Computed values

Calculations on TlGa$_{9}$(OH)$_{10}$F$_{20}$ in P-1 with DFT (r2SCAN) yield a modulus of rigidity of 50 GPa and a modulus of elasticity of 122 GPa.
Calculations on Mg$_{2}$HgSe$_{3}$ in Cc with r2SCAN+rVV10 yield a modulus of rigidity of 15 GPa and a modulus of elasticity of 42 GPa.
Calculations on Zn$_{3}$N$_{2}$ (zinc nitride) in R-3m with DFT (r2SCAN) yield a modulus of rigidity of 35 GPa and a modulus of elasticity of 96 GPa.
With DFT (r2SCAN), we obtain for LuHf$_{2}$ON$_{3}$ in Cmcm a modulus of rigidity of 132 GPa and a modulus of elasticity of 330 GPa.
Calculations on SrMgBe$_{4}$As$_{4}$ in P-3m1 with DFT (r2SCAN) yield a modulus of rigidity of 50 GPa and a modulus of elasticity of 122 GPa.
Calculations on Sr2MnSi2O7 in P-421m with r2SCAN+U yield a modulus of rigidity of 39 GPa and a modulus of elasticity of 101 GPa.
Calculations on SiS$_{2}$ (silicon disulfide) in P4$_{2}$/nmc with DFT-PBEsol yield a modulus of rigidity of 16 GPa and a modulus of elasticity of 39 GPa.
Calculations on IrBe in P-6m2 with DFT (r2SCAN) yield a modulus of rigidity of 132 GPa and a modulus of elasticity of 337 GPa.
Calculations on HfNbC$_{2}$ in R-3m with DFT (r2SCAN) yield a modulus of rigidity of 208 GPa and a modulus of elasticity of 501 GPa.
Calculations on Zn$_{32}$SiTe$_{31}$ in P-4m2 with DFT (r2SCAN) yield a modulus of rigidity of 22 GPa and a modulus of elasticity of 56 GPa.
Calculations on AuHf$_{4}$Te$_{8}$ in P-3m1 with DFT (r2SCAN) yield a modulus of rigidity of 17 GPa and a modulus of elasticity of 45 GPa.
Calculations on LiMg$_{4}$CoF$_{12}$ in P2$_{1}$ with DFT (r2SCAN) yield a modulus of rigidity of 47 GPa and a modulus of elasticity of 119 GPa.
Calculations on La2FePd6 in Fm-3m with DFT (r2SCAN) yield a modulus of rigidity of 13 GPa and a modulus of elasticity of 39 GPa.
With DFT (r2SCAN), we obtain for α-NaVO3 in C2/c a modulus of rigidity of 21 GPa and a modulus of elasticity of 52 GPa.
Calculations on Os2VGe in Fm-3m with r2SCAN+rVV10 yield a modulus of rigidity of 127 GPa and a modulus of elasticity of 334 GPa.
With r2SCAN+rVV10, we obtain for Y4PoTe5 in F222 a modulus of rigidity of 23 GPa and a modulus of elasticity of 56 GPa.
Calculations on Li$_{31}$MnO$_{8}$SeCl$_{15}$ in P4mm with DFT (r2SCAN) yield a modulus of rigidity of 27 GPa and a modulus of elasticity of 66 GPa.
Calculations on PtTi16V7O40 in P-1 with r2SCAN+U yield a modulus of rigidity of 81 GPa and a modulus of elasticity of 212 GPa.
With r2SCAN+rVV10, we obtain for Ag2ZnSnTe2S2 in Fmm2 a modulus of rigidity of 15 GPa and a modulus of elasticity of 40 GPa.
Calculations on PbZn2Re2TeO14 in P-31c with r2SCAN+rVV10 yield a modulus of rigidity of 25 GPa and a modulus of elasticity of 65 GPa.
Calculations on Fe$_{14}$Si$_{4}$Te$_{5}$ in Cmmm with DFT (r2SCAN) yield a modulus of rigidity of 23 GPa and a modulus of elasticity of 64 GPa.
With DFT (r2SCAN), we obtain for NaNi$_{2}$InTe$_{2}$ in P6$_{3}$/mmc a modulus of rigidity of 21 GPa and a modulus of elasticity of 56 GPa.
Calculations on AcSCl in R-3m with r2SCAN+rVV10 yield a modulus of rigidity of 22 GPa and a modulus of elasticity of 59 GPa.
Calculations on Ni$_{2}$Tl$_{2}$Ga in P-3m1 with DFT (r2SCAN) yield a modulus of rigidity of 11.9 GPa and a modulus of elasticity of 31.4 GPa.
Calculations on TaCoSi in Pnma with DFT-PBEsol yield a modulus of rigidity of 144 GPa and a modulus of elasticity of 362 GPa.
Calculations on Sr3AsBr3 in Pm-3m, No. 221 with DFT (r2SCAN) yield a modulus of rigidity of 21 GPa and a modulus of elasticity of 52 GPa.
Calculations on KRh$_{5}$P$_{3}$ in P4/nmm with DFT (r2SCAN) yield a modulus of rigidity of 27 GPa and a modulus of elasticity of 69 GPa.
Calculations on CdZn$_{2}$BeS$_{4}$ in I-42m with r2SCAN+rVV10 yield a modulus of rigidity of 35 GPa and a modulus of elasticity of 91 GPa.
Calculations on Sc2Ge3Br12 in P-3 with r2SCAN+rVV10 yield a modulus of rigidity of 9 GPa and a modulus of elasticity of 23 GPa.
Calculations on MoSbAs$_{22}$Te$_{12}$Se$_{24}$ in Pm with r2SCAN+rVV10 yield a modulus of rigidity of 18 GPa and a modulus of elasticity of 45 GPa.
With DFT (r2SCAN), we obtain for tetragonal perovskite TiSnO3 in P4mm a modulus of rigidity of 41 GPa and a modulus of elasticity of 103 GPa.
With DFT (r2SCAN), we obtain for Li15Al16O32 in R-3m a modulus of rigidity of 105 GPa and a modulus of elasticity of 256 GPa.